InGaZnO$_4$ in the amorphous phase, Ga atom (bonded to 5 O; 2.33 Å from the defect) at an O vacancy holding two H (charge +2; as one H on metal and a hydroxyl; the missing O was bonded to 1 In and 2 Ga; nearest metals Ga at 1.9 Å, Ga at 2.1 Å, In at 2.3 Å, Zn at 2.9 Å and Zn at 3.1 Å) by r2SCAN (remark: such values missed their lab check; a learned potential made the glass; includes a lasting rearrangement of the glass; the sign means little, as η is near 1) => quadrupole coupling C_Q of ⁷¹Ga -13.5 MHz, field-gradient asymmetry η 0.94
Ir in Fm-3m, randomly placed interstitial C atoms, 5.8 per 100 lattice sites, atoms at rest, averaged over directions by r²SCAN + Kubo-Greenwood on PBEsol geometries (remark: not checked against measurements; spin-orbit coupling, which is left out, would probably raise it) => residual resistivity 11.8 μΩ cm, residual resistivity per defect concentration 2.0 μΩ cm per % of sites
adsorbate-free Ru(0001), surface Ru atom (bonded to 9 Ru, and to Cl and Mo of the adsorbate; level with the adsorbate-free surface's top heavy atom; one of 2 alike) beside the adsorbed product of the step MoCl4* → MoCl3* + Cl* (earlier: MoCl5 dissociates at its bond to Cl), adsorbed at an areal density of 0.99/nm² by PBEsol ΔSCF on r²SCAN+rVV10 geometries (remark: its lab check passed, but had no case like this; the product may have lower forms) => core-level Ru 3d5/2 binding energy (from the Fermi level, calibrated to one measured line) 279.64 eV, core-level Ru 3d5/2 binding-energy shift (relative to the substrate's own line) -0.35 eV
Mo in Im-3m, kink in the step along [001] on the (110) surface, unreconstructed, from the vicinal (14 7 -1) surface with kinks 10.9 Å apart and terraces 6.6 Å wide by PBEsol (remark: the same calculation in r2SCAN+rVV10 missed its lab check; not converged with the slab's thickness or the k-mesh; negative in at least one functional, perhaps from numerical error or the kinks' interaction) => kink formation energy 3 meV
gaseous Mo(NtBu)Me2⁺, cation of: (tert-butylimido)dimethylmolybdenum by ωB97M-V//ωB97X-D3(BJ) => ground-state spin multiplicity 2
bare monoclinic HfO2(001), ordered monolayer of the phosphonic acid C2H7O3P (R-PO(OH)2 → RPO3H* + H*, R = ethyl, H* on a surface anion), 3.79 molecules per nm², 1 per cell by BEEF-vdW on rev-vdW-DF2 geometries (remark: this kind of calculation missed its lab check; such changes were mostly too negative) => change in work function on coating (the step in the vacuum level, with no band bending) -1.57 eV
Cu in No. 225, (110)-oriented surface, unreconstructed surface by r²SCAN+rVV10 on rescaled PBEsol geometries (remark: not checked against measurements) => work function 4.46 eV [measured: work function = 4.56 eV (single crystal, (110) face, recommended from several methods)]
a shorted capacitor of polar (Pca21) Hf0.5Zr0.5O2 (001) on W(110) and under Mo(110), 8 cation planes thick, ordered alloy, bcc W and bcc Mo strained to fit the film, abrupt single-domain model, polarization counted from cubic fluorite, polarized away from the top interface by PBEsol with a finer k-mesh on r²SCAN+rVV10 geometries (remark: the same calculation in HSE06 missed its lab check; sensitive to the k-mesh) => electron barrier (interface that the polarization points away from) 1.44 eV, electron barrier (interface that the polarization points toward) 1.62 eV, hole barrier (interface that the polarization points away from) 2.60 eV, hole barrier (interface that the polarization points toward) 2.43 eV
amorphous Si3N4 with 4.3 NH2 and 4.3 NH per nm², reaction Ru(tmm)(CO)3 → Ru(tmm)(CO)2* + CO (Ru(tmm)(CO)3 = tricarbonyl(trimethylenemethane)ruthenium) at a full inhibitor layer of butyltrihydroxysilane (bound by Si(nBu)(OH)3 + NH2* → SiC4H11O3* + NH3; 3.4 per nm²), 1.16 nm² cell, gas at 10 Pa by transition-state theory on r²SCAN+rVV10 (remark: not checked against measurements; from a constrained structure, not a true saddle; its edge-sharing tetrahedra may be unusually reactive; one patch of a glass that a learned potential made; the final products' energy is unknown; the slab has a lower form; with estimated vibrations) => log10 of the net rate per site in s⁻¹, ignoring competing reactions (150 °C) -47.2, log10 of the net rate per site in s⁻¹, ignoring competing reactions (250 °C) -38.2, log10 of the net rate per site in s⁻¹, ignoring competing reactions (350 °C) -32.1
SiH3OC(CH3)(CHC(CH3)(O)) adsorbed on Si-terminated CoSi2(111) by optB88-vdW//rev-vdW-DF2 (remark: the same calculation in rev-vdW-DF2 missed its lab check; a lower, chelated state may have been missed) => adsorption energy (negative if bound) -1.25 eV, formation energy (against CH4(g), H2O(g), SiH4(g) and H2(g)) 3.75 eV
gaseous RuF2(CO)⁻, doublet, anion of: carbonyldifluororuthenium by ωB97X-D3(BJ) => Hirshfeld charge on the Ru atom 0.19 e, Hirshfeld charge on each F atom -0.43 e, Hirshfeld charge on the carbonyl ligand -0.33 e, Hirshfeld spin population on the Ru atom 0.96, Hirshfeld spin population on each F atom 0.06, Hirshfeld spin population on the carbonyl ligand -0.07
amorphous SiBCN containing 8 atomic percent hydrogen (modeled as Si$_{28}$B$_{24}$N$_{54}$C$_8$H$_{10}$), one Ne atom by r²SCAN on r²SCAN+rVV10 geometries (remark: not checked against measurements; the glass is a bond-switching model; in some cells the top is approximate, as no saddle converged) => barrier to permeation (highest point of the easiest path through the glass, relative to the free gas, median over 5 cells) 0.51 eV, barrier to diffusion (highest point of the easiest path through the glass, relative to the lowest site, median over 5 cells) 0.57 eV
gas-phase reaction [AlMe2(OEt)]2 → 2 AlMe2(OEt) by ωB97M(2)//PBE0-D3(BJ) (remark: not checked against measurements) => dissociation enthalpy at 298 K 246.0 kJ/mol
amorphous SiO$_2$ surface bearing 4.1 OH groups per nm², reaction O-[C5H13O2Si]* + Ru(EtCp)(dmpd) → O-Ru(EtCp)* + [C5H13O2Si]dmpd (Ru(EtCp)(dmpd) = (2,4-dimethylpentadienyl)(ethylcyclopentadienyl)ruthenium) at a full inhibitor layer of trimethoxy(propyl)silane (bound by Si(nPr)(OMe)3 + H* → SiC5H13O2* + CH4O; 2.8 per nm²), less one molecule per cell,, surface cell area 1.45 nm² by ωB97M-V//r²SCAN+rVV10 (remark: not checked against measurements; one patch of a glass that a learned potential made; the separated products may be too high; the slab has a lower form) => reaction energy (from the separated reactants to the separated products) 2.76 eV
Si vacancy near the interface of SiO2 on Si(001) under 1.5% biaxial tension, 2.1 Å into the Si from interface 1, at a site bonded to 4 Si by HSE06 (remark: one site in one model; the defect moves or rebonds away from this site) => net spin moment (charge state +1) 1 μB, shortest distance across the vacancy, Si-Si (charge state +1) 2.38 Å, largest Hirshfeld spin of one atom, on Si (charge state +1) 0.53 μB
c-BN, Al interstitial defect (Al$_{i}$), 1E20 defects/cc, defect charge +3, free-carrier scattering off by PBEsol (partly with r²SCAN force constants) + T-matrix and Boltzmann transport (remark: the same calculation in r2SCAN missed its lab check on dopants that give free carriers; the defect's scattering is probably a little low) => lattice thermal conductivity at 200 K 565 W/(m K), lattice thermal conductivity at 400 K 227 W/(m K), lattice thermal conductivity at 600 K 183 W/(m K)
In-Ga-Zn oxide (amorphous, 1:2:1 metal atomic ratio), Ga atom (bonded to 4 O; 3.89 Å from the defect) at an O vacancy holding two H (charge +2; as one H on metal and a hydroxyl; the missing O was bonded to 1 Ga and 3 Zn; nearest metals Zn at 1.8 Å, Zn at 1.9 Å, Zn at 2.1 Å, Ga at 2.4 Å and In at 3.4 Å) by LAK on r²SCAN geometries (remark: such values missed their lab check; a learned potential made the glass) => quadrupole coupling C_Q of ⁷¹Ga 13.1 MHz
(111) surface of silicon with one H atop every top-layer Si atom, etch step H2O2(g) → OH (on its neighbour Si) + OH (on the site's own Si), with the surface's Si-Si (the named bond) parted, which frees SiF3(OH) (the first reaction of H2O2 near the Si-Si back bond of (*Si)SiF3; once the site has reacted with 2 HF), 1.15 nm² supercell by r²SCAN+rVV10 => O-O distance at the transition state (a bond that the reaction breaks) 1.70 Å, lower bound on the transition state's imaginary frequency 573 cm-1
amorphous TiO2 with 4.1 OH per nm², reaction [C6H6N]* + MoCl5 → Cl* + [C6H6N]MoCl4 at a full inhibitor layer of aniline (bound by aniline + OH* → C6H6N* + H2O; 2.7 per nm²), 1.46 nm² cell, gas at 10 Pa by transition-state theory on optB88-vdW//r²SCAN+rVV10 (remark: not checked against measurements; in the adsorbed product the ligand only bridges to the surface; one patch of a glass that a learned potential made; with estimated vibrations) => log10 of the rate constant of desorption of the gaseous product in s⁻¹ (400 °C) 12.3
gaseous Se(SiH3), name: (silyl)selenium by PBE0-D3(BJ)//ωB97X-D3(BJ) (remark: not checked against measurements) => vertical ionization energy 9.26 eV, adiabatic ionization energy 9.08 eV, vertical electron affinity 2.42 eV, adiabatic electron affinity 2.61 eV, anion vertical detachment energy 2.76 eV
reaction Ti(N(CH3)2)3(Cp)* → Ti(N(CH3)2)3* + (Cp)* on Al-terminated γ-TiAl(110) by harmonic transition-state theory on RPBE//rev-vdW-DF2 (remark: no saddle, and the path may rise further; the reactant is unbound in this method, so this means little) => log10 of the forward rate constant in s⁻¹ (200 °C) 3.0, log10 of the forward rate constant in s⁻¹ (300 °C) 4.7, log10 of the forward rate constant in s⁻¹ (400 °C) 5.8
loss of one H atom from adsorbed CHCOH to the Rh(211) surface, leaving CCOH* and H* by RPBE//rev-vdW-DF2 (remark: not checked against measurements) => reaction energy (each species adsorbed separately) -0.29 eV
Co(CH3C(O)CHC(CH2)O)(acac) adsorbed on Co/Si-terminated CoSi(100), acac: acetylacetonate by rev-vdW-DF2 => net Bader charge on the adsorbate -1.36 e, work function change on adsorption (one adsorbate per 1.56 nm²) -0.78 eV, highest harmonic wavenumber of the adsorbate 3104 cm-1
In-Ga-Zn oxide (amorphous, 2:1:1 metal atomic ratio), Ga atom (with a share of the trapped electrons; neighbours O at 1.83, 1.87 and 1.89 Å; nearest metal In at 2.62 Å; 4.23 Å from the defect) at interstitial H (charge -1; as a hydroxyl; nearest metals In at 2.8 Å, In at 2.8 Å, In at 2.9 Å, In at 3.0 Å and In at 3.1 Å) by HSE06 on r²SCAN geometries (remark: such values missed their lab check; a learned potential made the glass; it may ionize in a larger cell; metals trap two of the electrons, and in HSE06 such forms are almost never as stable as charge +1; includes a lasting rearrangement of the glass) => quadrupole coupling C_Q of ⁷¹Ga 14.8 MHz, field-gradient asymmetry η 0.57
non-crystalline In-Zn oxide of metal composition In:Zn = 2:1, In atom (bonded to 5 O; 3.46 Å from the defect) at interstitial H (charge +1; as a hydroxyl; nearest metals Zn at 2.7 Å, In at 2.7 Å, In at 2.9 Å, Zn at 3.0 Å and In at 3.2 Å) by HSE06 on r²SCAN geometries (remark: such values missed their lab check, which had only other elements; a learned potential made the glass) => quadrupole coupling C_Q of ¹¹⁵In 232 MHz
the reaction Ti(NH2)F3* → Ti(HF)(NH)F2* on N/Ti-terminated TiN(100) by harmonic transition-state theory on RPBE//rev-vdW-DF2 => log10 of the forward rate constant in s⁻¹ (200 °C) -11.4, log10 of the forward rate constant in s⁻¹ (300 °C) -6.8, log10 of the forward rate constant in s⁻¹ (400 °C) -3.6, log10 of the backward rate constant in s⁻¹ (300 °C) 12.4
the gas-phase reaction Ti(NHtBu)(NMe2)3 → Ti(NMe2)3 + NHtBu by a collision-limit estimate on PBE0-D3(BJ) (remark: not checked against measurements) => log10 of an upper bound on the high-pressure rate constant in s⁻¹ (200 °C) -17.8, log10 of an upper bound on the high-pressure rate constant in s⁻¹ (300 °C) -11.1, log10 of an upper bound on the high-pressure rate constant in s⁻¹ (400 °C) -6.5
Ge-terminated Si(001)-(2×1), clean apart from the reaction site, with Ge as the top atomic layer, reaction SiHCl* → SiCl* + H* (decomposition of an adsorbed fragment; the group's H moves to a surface Ge atom that is bonded to its site) bridging neighbouring atoms of two dimers in one row (Ge and Ge), 2.36 nm² supercell by RPBE//r²SCAN+rVV10 (remark: not checked against measurements; the initial surface has a lower form) => reaction energy (to the product, at the best site found) -0.38 eV
surface reaction SiI_ads → I_ads + Si_ads on the mixed Ni–Si termination of NiSi(111) by rev-vdW-DF2 (remark: not checked against measurements) => reaction energy (each species adsorbed separately) -0.36 eV
bcc Mo(110) / about 7 Å of melt-quenched MoO2 / bcc W(110) junction, the lowest in energy of 3 small samples, listed from the bottom up, strained by up to 0.3%, close-packed rows parallel by RPBE (remark: the same calculation in r2SCAN missed its lab check; a learned potential made the glass; the film has reacted with the leads) => rigid work of separation (at the weakest rigid cut) 1.52 J/m², relaxed work of separation (at the weakest rigid cut) 0.24 J/m², rigid work of separation (between the lower Mo and the MoO2) 5.41 J/m², rigid work of separation (between the MoO2 and the upper W) 8.19 J/m²
P21/c monoclinic phase of HfO$_2$ with La dopants on 6.25% of cation sites and Ta co-dopants on 6.25%, 0 GPa, Hf$_{28}$La$_2$Ta$_2$O$_{64}$ quasirandom supercell, single configuration by r2SCAN => mean static permittivity (at fixed strain) 19.5, lowest principal static permittivity (at fixed strain) 15.8, middle principal static permittivity (at fixed strain) 20.3, highest principal static permittivity (at fixed strain) 22.4
a free-standing (011) film of 8 cation layers cut from polar orthorhombic (Pca21) Hf0.5Zr0.5O2, polar axis c, Hf and Zr in alternate planes, with 3 HCl taken up on each face per 37 Å² cell by r²SCAN+rVV10 (remark: not checked against measurements; it may have no barrier to the lower form; some molecules are loosely bound and turn easily; sensitive to the arrangement of H; only metastable) => vacuum level at the polarization's positive face minus that at its negative face -2.20 eV